BaSi$_{6}$ON$_{8}$ in Imm2, No. 44; r²SCAN; shortest Si–O distance 1.61 angstrom; shortest Si–N distance 1.67 angstrom; shortest Ba–N distance 2.81 angstrom
Nb$_{2}$Mn$_{3}$Ge in P6$_{3}$/mmc, No. 194; r²SCAN; second-order elastic constant C$_{11}$ 260 GPa; second-order elastic constant C$_{12}$ 49.1 GPa; second-order elastic constant C$_{13}$ 61.6 GPa; second-order elastic constant C$_{33}$ 290 GPa; second-order elastic constant C$_{44}$ 94.6 GPa
La$_{5}$Sc$_{2}$Mg in I4mm, No. 107; r²SCAN; interband part of Im ε(ω) at a photon energy of 0.5 eV 92; interband part of Im ε(ω) at a photon energy of 0.75 eV 86; interband part of Im ε(ω) at a photon energy of 1 eV 66; interband part of Im ε(ω) at a photon energy of 1.25 eV 46; interband part of Im ε(ω) at a photon energy of 1.5 eV 38; interband part of Im ε(ω) at a photon energy of 2 eV 22
TaIrSi in P21/m; r²SCAN; average interband contribution to Im(ε) in the 800–2500 nm range 23